OH-terminated amorphous HfO2 (6.7 OH nm⁻²), reaction O-H* + Si2H6 → O-SiH2(SiH3)* + H2, 1.19 nm² supercell by rev-vdW-DF2//r²SCAN+rVV10 (remark: not checked against measurements; one patch of a glass that a learned potential made) -> reaction energy (from the separated reactants to the adsorbed products) -0.53 eV, reaction energy (from the separated reactants to the separated products) -0.44 eV, desorption energy of the gaseous product 0.09 eV
OH-terminated amorphous SiO2 (4.1 OH nm⁻²), hydridodimethylaluminium adsorbed on a full inhibitor layer of (dimethylamino)trimethylsilane (bound by SiMe3(NMe2) + H* → SiC3H9* + C2H7N; 2.8 per nm²), less one molecule per cell,, 1.45 nm² supercell by r²SCAN+rVV10 (remark: one patch of a glass that a learned potential made; the slab has a lower form) -> shortest distance from the molecule's Al to the surface's O 2.00 Å, height of the precursor's Al above the undisturbed layer's top heavy atom -0.3 Å, net Bader charge of the adsorbed molecule 0.02 e